DFT results

HSE06 on r²SCAN geometries predicts that an O atom (bonded to 2 Ga and 1 Zn; 2.88 Å from the defect) at an O vacancy holding two H (charge 0; as two H on metals; the missing O was bonded to 1 In and 2 Ga; nearest metals Ga at 1.6 Å, In at 2.2 Å, Ga at 2.5 Å, Zn at 2.9 Å and Ga at 3.6 Å) in low-density amorphous structure of InGaZnO₄ at 5.53 grams per cubic centimetre (remark: such values missed their lab check; a learned potential made the glass) has a ¹⁷O quadrupolar coupling constant C_Q of 5.03 MHz.